DFT results

We ran DFT (r2SCAN) on Sc8As4S3 [C2/m, No. 12] and found that its absorption cross section per unit volume of a small sphere in water from 400 to 700 nm is 16 μm²/μm³ and its absorption cross section per unit volume of a small sphere in water from 700 to 1350 nm is 14 μm²/μm³.